DFT results

lone Ag adatom at a square-microfaceted A step on Zr(0001)
functional: DFT (PBEsol)
shortest distance to an Zr atom at the bottom of the step: 2.85 Å
magnitude of the Hirshfeld-partitioned spin moment at the step foot: 0.00 μ_B

aqueous-phase oxidation of GeH2F-SiH3 (a model cluster for SiGe) with H2O2 at the Ge-Si bond, extra explicit H2O: 3, etchant: 1 mol/L, reaction type: multistep oxidation
functional: r²SCAN-D4/SMD//B3LYP-D4
remark: this method missed its lab check
G_rel of the reactant complex (RC) at 25 °C, with the infinitely separated reactants set to zero: 19.8 kJ mol⁻¹
Gibbs energy of the uncleaved intermediate referenced to infinitely separated reactants at 25 °C: 60.0 kJ mol⁻¹
Gibbs energy of the second transition state relative to the separated reactants (Ge-O forms, Ge-Si breaks and O-O breaks, 25 °C): 76.5 kJ/mol
relative Gibbs energy of the post-reaction complex (25 °C, separated reactants as zero): -421.3 kJ mol⁻¹

an extra Ir atom in amorphous AlN, charge +1, Fermi level at mid-gap, mean over cells' lowest sites
functional: r2SCAN meta-GGA
remark: not checked against measurements; a learned potential made the glass; the glass settled further in some cells
E_sol (ref. bulk Ir): 2.90 eV
solution energy referenced to the isolated Ir atom: -4.21 eV

amorphous multicomponent oxide with In, Ga and Zn cations in a mole ratio of 3:1:1, O atom (bonded to 2 In and 1 Ga; 3.16 Å from the defect) at an O vacancy holding one H (charge +1; as H on metal; the missing O was bonded to 2 In and 2 Zn; nearest metals Zn at 1.9 Å, Zn at 1.9 Å, In at 2.1 Å, In at 2.5 Å and Zn at 3.7 Å)
functional: LAK on r²SCAN geometries
remark: such values missed their lab check; a learned potential made the glass
electric quadrupole coupling constant C_Q of the O-17 nucleus: 3.58 MHz

the reaction Rh(hfac)(CO)2* → Rh(CO)2* + hfac* on Rh(111) precovered with 5.7 CO per nm², 1.57 nm² cell, hfac: hexafluoroacetylacetonate
functional: rev-vdW-DF2
remark: this method missed its lab check on clean surfaces' barriers; the barrier may be too high, as the path starts above the reactants' lowest state
activation energy (Ea) relative to the adsorbed reactant state: 0.89 eV
ETS relative to the gas-phase reactant: -1.58 eV
change in transition-state energy from the clean surface, with both energies relative to the gas: 0.94 eV

w-AlN with 12.5% of the cation sites occupied by Mg and 12.5% by Zr (dopants filling adjacent c-planes in sequence), σ = 0, Al36Mg6Zr6N48 cell, uniform +P → layered hexagonal → −P switching
functional: DFT-LDA
remark: not checked against measurements
ΔEsw (switching barrier): 143.4 meV per formula unit
ΔE between final and initial polarization states, E_final − E_initial, with dopants kept on their original sites: 0.0 meV per formula unit
spontaneous polarization Ps (half the switched charge along c): 127.6 μC cm⁻²

Si0.5Ge0.5(100) passivated with OH on the Si end and H on the Ge end of every dimer, switching sides from one dimer to the next in the row, C atom (in C4F6; bonded to 2 F and C) of reacted hexafluorobutadiene (inserted into a surface Ge-Si bond), at a coverage of 0.82/nm²
functional: r²SCAN ΔSCF on r²SCAN+rVV10 geometries
remark: not checked against measurements; one random arrangement of the alloy; other products may be lower
initial-state C 1s binding energy shift with respect to C bound to 2 F and another C in gaseous C4F6: -0.43 eV

(101)-oriented α-cristobalite SiO2 with 4.9 single surface silanol groups per square nanometer, etch step (*O)SiF3 + HF(g) + MeOH(g) → *OH + CH3OH(g) + SiF4(g) (HF breaking the last Si-O back bond, with MeOH as the proton's relay; once the site has reacted with 2 HF), in-plane cell area of 1.63 nm²
functional: r²SCAN+rVV10
ΔE_ZPE (coadsorption of both molecules, before reaction): 0.16 eV
ΔZPE of reaction (isolated reactants to isolated products): 0.07 eV

a Si dangling bond (backed by two O and one Si) near the interface of SiO2 on Si(001) (model 2), 0.9 Å into the amorphous SiO2 from interface 1, total charge 0, reaction: Si-F + H2O → Si-OH + HF
functional: r2SCAN meta-GGA
remark: one path at one site in one model; the products have a lower arrangement; not checked against measurements
reverse activation energy: 0.89 eV
ΔE_rxn: 0.43 eV

α-alumina, Co_Al, charge -1, spin 3/2, about C3 symmetry, nucleus: Co with 6 O at 1.97 to 2.14 Å, part of the defect and with the most spin
functional: PBEsol on HSE06 geometries
remark: transition-metal guests' couplings missed their lab check; the orbital term is left out, and may be large
⁵⁹Co isotropic hyperfine parameter a: -132 MHz
anisotropic ⁵⁹Co hyperfine parameter b (A∥ = a + 2b): 29.5 MHz

reconstructed bare monoclinic HfO2(001) with O then replaced by S at 8.5 per nm², recoil ejection of HfS4 from the surface, outward normal recoil on the HfS4 moiety as a whole, bridging ligands shared with neighbours included, surface coordination 2 Hf-O/7 S-Hf, Hf 1.38 Å down from the highest atom, 1.06 nm² surface cell, 0 K
functional: r2SCAN meta-GGA
remark: not checked against measurements
energy cost of removing a neutral HfS4 group with both fragment and surface held rigid: 20.45 eV

clean Co(0001), surface Co atom (bonded to 9 Co, and to Sn of the adsorbate; level with the adsorbate-free surface's top heavy atom; one of 2 alike) beside reacted SnCl4 (split into Sn (on Co) and 4 × Cl (on Co)), at a coverage of 1.19/nm²
functional: r²SCAN on r²SCAN+rVV10 geometries
remark: other products may be lower
Bader atomic charge q(Co) in the electronic ground state: -0.14 e
Bader charge of Co with the core hole (hole charge included): -0.22 e
site-resolved Co spin moment in the electronic ground state: 1.71 μ_B
spin magnetic moment localised on the cobalt site with the core-level vacancy present: 0.41 μ_B

formation of 2 OH* from H2O2* on Ir(111) at a precoverage of 2.9 CH2CHCH2 nm⁻², A = 1.03 nm²
functional: rev-vdW-DF2
remark: this method missed its lab check on clean surfaces' barriers
activation energy (Ea) relative to the adsorbed reactant state: 0.05 eV
activation energy of the reverse reaction from the separately adsorbed products: 2.69 eV

amorphous In-Ga-Zn oxide (In:Ga:Zn = 1:4:1), O atom (bonded to 2 In and 1 Ga; 3.76 Å from the defect) at an O vacancy (charge +2; the missing O was bonded to 2 Ga and 1 Zn; nearest metals Ga at 1.9 Å, Zn at 2.1 Å, Ga at 2.6 Å, Ga at 3.4 Å and Ga at 3.4 Å)
functional: LAK on r²SCAN geometries
remark: such values missed their lab check; a learned potential made the glass; includes a lasting rearrangement of the glass
electric quadrupole coupling constant C_Q of the O-17 nucleus: 4.74 MHz

Al,Ta-codoped polar orthorhombic Hf0.5Zr0.5O2 (Pca2₁) with 6.25% Al and 6.25% Ta on the cation sites, (001) layer under equibiaxial strain of 0%, one Hf14Zr14Al2Ta2O64 special quasi-random cell, domain-wall-free switching with interchange of spacer and polar sublayers
functional: r2SCAN meta-GGA
remark: not checked against measurements
ΔEsw (switching barrier): 34.5 meV per formula unit
ΔE between final and initial polarization states, E_final − E_initial, with dopants kept on their original sites: 9.7 meV per formula unit
spontaneous polarization Ps (half the switched charge along c): 45.1 μC cm⁻²

copper (No. 225), substitutional Ti-F pair (both on Cu sites), 1.90 Å pair in a 108-site cell, parent sites 2.53 Å apart, 4 host atoms common to both first shells
functional: r2SCAN meta-GGA
remark: this method missed its lab check on indium's pairs in Cu and Ag
pair binding energy (positive when binding is favorable): 0.798 eV

WSi2 (I4/mmm), free-standing 1.14 nm thick (110) film, 5 atomic layers, with 5.6 H atoms/nm² adsorbed in an ordered layer on the top face
functional: r2SCAN meta-GGA
remark: not checked against measurements
hydrogen adsorption energy ΔE_ads per adatom (referenced to ½ H2, negative if favorable, without zero-point correction): -0.53 eV

TMIn on the bare GaP(110) surface, molecular adsorption, coverage 0.80 nm⁻²
functional: HSE06-D3//r²SCAN+rVV10
remark: the same calculation in r2SCAN+rVV10 missed its lab check; partly dissociated, with a bond stretched by over 18%; at best metastable, as a reacted form is lower in r2SCAN+rVV10
binding energy to the surface (negative if bound): -1.77 eV

SiO2 on the polar faces of GaN, Ga atom (bonded to 3 N at 1.87 to 1.89 Å; 6.6 Å from the defect's centre; 1.0 Å into the GaN from the interface at the Ga face (0001) of GaN) at an O vacancy with added H (charge +3; 1.6 Å into the amorphous SiO2 from the interface at the Ga face (0001) of GaN) in a stack
functional: PBEsol ΔSCF on HSE06 geometries
remark: atoms' shifts narrowly missed their lab check; one small model of the interface; atoms move off their sites; the passivant doesn't stay bonded at the defect; a final state kept from drawing electrons into an empty level
Ga 2p CLS vs. the same atom with the defect absent: 1.13 eV
ΔEB^initial(Ga 2p) vs. the same atom without the defect: 1.31 eV
final-state contribution to the Ga 2p core-level shift relative to the same atom without the defect: -0.18 eV

Nb adatom on a freestanding 2H-WSe2 monolayer
functional: HSE06 hybrid DFT
remark: the same atoms are lower as another defect; such sites, shapes and spins missed their lab check
height of the Nb atom above the outermost atomic plane (q = +1): 1.69 Å
Bader charge of the Nb atom in charge state +1: 0.91 e
N_↑ − N_↓ (q = 0): 5 μ_B
nearest-neighbor distance of the Nb atom (to Se) in the 0 charge state: 2.53 Å
height of the Nb atom above the outermost atomic plane (q = 0): 1.55 Å
Bader charge of the Nb atom in charge state 0: 0.76 e

zircon-type ZrSiO4, (Y_Zr + Y_Zr) complex, charge -1, spin 1/2, about Cs symmetry, nucleus: O with 1 Si at 1.62 Å, 1 Zr at 2.11 Å and 1 Y at 2.39 Å, 2.85 Å from the atom with the most spin, mean of 2 alike
functional: r²SCAN on HSE06 geometries
remark: in a test radical the isotropic part was over 25% off the all-electron value
¹⁷O isotropic hyperfine coupling constant: -5.52 MHz
axial component of the ¹⁷O hyperfine tensor, (A∥ − A_iso)/2: -7.28 MHz

amorphous multicomponent oxide with In, Ga and Zn cations in a mole ratio of 2:3:1, O atom (bonded to 2 In and 1 Ga; to 1 In and 2 Ga without the defect; 2.04 Å from the defect) at an O vacancy (charge +2; the missing O was bonded to 4 In; nearest metals In at 2.0 Å, In at 2.3 Å, In at 2.3 Å, In at 2.4 Å and Ga at 3.8 Å)
functional: LAK on r²SCAN geometries
remark: such values missed their lab check; a learned potential made the glass; includes a lasting rearrangement of the glass
electric quadrupole coupling constant C_Q of the O-17 nucleus: 4.07 MHz

TiTaN2 (No. 141), silicon diffusion by exchange with a vacancy, ordered alloy, substitutional on the N site, paired with a N vacancy
functional: r2SCAN meta-GGA
remark: not checked against measurements
binding energy of the solute–vacancy pair (positive values mean binding): 0.32 eV

gas-phase ligand exchange via proton transfer Ti(CH3)Cl3 + CH3CH(CH3)OH → Ti(CH3CH(CH3)O)Cl3 + CH4
functional: ωB97M-V//ωB97X-D3(BJ)
quantum tunnelling correction factor at 100 °C from the Eckart model for the highest transition state: 3.6
quantum tunnelling correction factor at 200 °C from the Eckart model for the highest transition state: 2.1
quantum tunnelling correction factor at 300 °C from the Eckart model for the highest transition state: 1.7
quantum tunnelling correction factor at 400 °C from the Eckart model for the highest transition state: 1.4

reaction Ru(Me-amd)2(CO)2* → Ru(Me-amd)2(CO)* + CO* on Ru(0001) precovered with 5.0 H per nm², 1.59 nm² cell, Me-amd: N,N'-dimethylacetamidinate
functional: optB88-vdW//rev-vdW-DF2
remark: the same calculation in rev-vdW-DF2 missed its lab check on clean surfaces' barriers; the search may have missed a lower arrangement of the layer
activation energy (Ea) relative to the adsorbed reactant state: 0.27 eV
ETS relative to the gas-phase reactant: -4.16 eV

wurtzite ZnO (P63mc), Pd on Zn's site, charge -1, spin 1/2, about Cs symmetry, nucleus: Zn with 4 O at 1.95 to 1.98 Å, 2.96 Å from the atom with the most spin, mean of 2 alike
functional: PBEsol on HSE06 geometries
remark: the isotropic part lacks core polarization
a_iso(⁶⁷Zn): -4.25 MHz
⁶⁷Zn anisotropic hyperfine constant b (A∥ = a + 2b): -0.92 MHz

amorphous multicomponent oxide with In, Ga and Zn cations in a mole ratio of 1:1:2, O atom (bonded to 1 Ga and 2 Zn at 1.82 to 1.89 Å) (the higher in coupling of 2 such), defect-free, melt-quenched sample 7
functional: HSE06 on r²SCAN geometries
remark: such values missed their lab check; a learned potential made the glass
electric quadrupole coupling constant C_Q of the O-17 nucleus: 5.86 MHz

AlN(10-10) surface with each top-layer Al capped by one NH2 and each top-layer N by one H, band of the Hf-N stretch of NH2 bonded to Hf (mixed with the antisymmetric Al-N stretch of NH bonded to three Al; one mode per cell) at the reacting site before the step N-H* + N-Hf(NH2)3* → (N)2Hf(NH2)2* + NH3 (earlier: HfCl4 binds at N-H and loses Cl as HCl, then NH3 replaces the grafted group's Cl with NH2, releasing HCl (three times)), simulation cell of 0.9 nm²
functional: rev-vdW-DF2
remark: less sure, as it couples to atoms that were held
harmonic normal-mode frequency: 560 1/cm

Si-N bond breaking by H2O (HF-assisted, aqueous, Si3N4 cluster model Si(NHSiH3)2F-NHSiH3), 1 M etchant, 3 more waters treated explicitly, associative channel
functional: LC-ωPBE-D3(BJ)/SMD//B3LYP-D4
remark: this method missed its lab check; another of the molecules may react from a side branch more easily; ωB97M-V's Si-N barriers are far below those from measured etch rates
Gibbs free energy barrier at 25 °C (largest rise from the reactants or any preceding minimum): 58.2 kJ mol⁻¹

monoclinic zirconia, (V_O + La_Zr) complex, -2 charge state, spin-1/2, at the O site with 3 Zr neighbors at an average distance of 2.09 Å, near-C1 symmetry
functional: DD-PBE0 on HSE06 geometries
total lanthanum spin population: 0.02 electrons
total oxygen spin population: 0.31 electrons
total zirconium spin population: 0.67 electrons

otherwise clean GaAs(111)A with the 2×2 reconstruction, reaction PH3(g) + Cl* → PH2* + HCl(g) (exchange with a surface group; the molecule's H atom bonds to the surface group's Cl atom, and the rest of the molecule stays on the surface) at a surface Ga atom, neighbouring As atom carrying H, lateral cell area 1.66 nm²
functional: RPBE//r²SCAN+rVV10
remark: not checked against measurements; the saddle may be that of another motion
activation energy from the adsorbed state: 1.45 eV
saddle-point energy relative to the separated reactants: 1.29 eV
reverse barrier height with respect to the products in their adsorbed state: 0.09 eV
overall kinetic barrier for reaction and desorption (largest cumulative climb between any state and a later one): 1.45 eV

the third transition state in the aqueous oxidation of the Ge-Si bond of Ge(OH)2F-SiH3 (a cluster model of SiGe) by HO2⁻, 3 further explicit waters, etchant at 1 mol/L, multistep oxidation; at this point: Ge-O forms, Ge-Si breaks, O-O breaks and H transfer
functional: ωB97M-V/SMD//B3LYP-D4
Wiberg bond index of the Ge–Si bond to the leaving group: 0.35
IAO partial charge of the central Ge: 1.10 e
IAO charge q(Si) of the leaving atom: 0.83 e
Ge-O Wiberg bond order (forming bond): 0.21